Calculated properties

Task: estimate the GGA-PBEsol result for CaZrP2O8 (C2/m).
Answer: elastic Debye temperature 508.4 K

Q: What does GGA-PBEsol give for Hf6ZrTiPd4 (#107)?
A: The volume is 18.5 Å³/atom.